Computed values

## NbRe3S6Se2 in P3m1, no. 156
PBE+D3(BJ) results
remark: doubtful
largest spin moment on one atom: 0.158 μB

## MoTiS3Te in P3m1, no. 156
PBE+D3(BJ) results
density: 5.305 g/cm³
mean distance to the nearest neighbour: 2.467 Å
lattice constant a: 3.253 Å
lattice constant c: 12.56 Å
mean distance from the Ti site to its 3 nearest neighbours: 2.357 Å

## HfO2 in P42/nmc, no. 137, strained +4.5% in shear between [001] and [100]
GGA-PBEsol results
remark: doubtful
static dielectric constant: 49
experimental value: unstrained HfO2 (phase not stated): static permittivity = 25 (298 K)

## γ-Ni
RPBE results
magnetic moment: 0.7 μB per atom
experimental value: saturation moment per atom = 0.6 μB (bulk)

## VMo2TaC4 in R3m, no. 160
GGA-PBE results
density of states within about 0.2 eV of the Fermi level: 0.510 states/eV per atom

## orthorhombic GeS in Pnma
r2SCAN+rVV10 results
bulk modulus: 30 GPa
experimental value: bulk modulus = 40.7 GPa (alpha-SnS type)

## Hg2Zn4Se3Te3 in P3m1, no. 156
RPBE+D4+SOC results
computed band gap: 0.0 eV

## Re3B in Cmcm, at 12 GPa
GGA-PBE results
longest distance from Re to its first shell of neighbours: 2.228 Å
change in volume: -2.998 %

## TiSi in Cmmm, -3% uniaxial strain along [001], other dimensions held
PET-OMAD-S (machine-learned potential) results
lowest optical phonon at the zone centre (negative if imaginary): 209.8 cm⁻¹

## NbW3O8 in Cmmm, no. 65, uniaxially strained by +1.5% along [001]
GGA-PBEsol results
remark: doubtful: the cells may differ in a second way, such as a distortion that only some of them made, so their differences needn't come from the stated change
lattice constant a: 6.943 Å
lattice constant b: 6.977 Å
density: 9.469 g/cm³
mean distance to the nearest neighbour: 1.985 Å
shortest distance from O to its first shell of neighbours: 1.960 Å
longest distance from O to its first shell of neighbours: 2.092 Å

## MgSn5O6 in P4mm, no. 99, +2.4% equibiaxial strain in (001)
HSE06@PBE results
computed band gap: 1.4 eV

## LaNiAl3 in I4mm
PET-OMat-S (machine-learned potential) results
formation energy: -0.6 eV per atom